{"compound": "rock-salt TiN", "space_group": "Fm-3m", "measured": "formation enthalpy = -338 kJ/mol, or -1.752 eV/atom (fcc)", "method": "RPBE", "remark": "doubtful: it includes the strain energy of another functional's geometry", "formation energy per atom [eV/atom]": -1.8}
{"compound": "PbCaO2", "space_group": "Pmma", "method": "SevenNet-l3i5 (machine-learned potential)", "formation energy per atom [eV/atom]": -1.9}
{"compound": "cubic Ba6N2AsP", "space_group": "Fm-3m", "method": "PET-OMAD-S+D3(BJ) (machine-learned potential)", "formation energy per atom [eV/atom]": -0.8}
{"compound": "monoclinic MoWGeSi3", "space_group": "Pm", "method": "PBEsol", "formation energy per atom [eV/atom]": -0.4}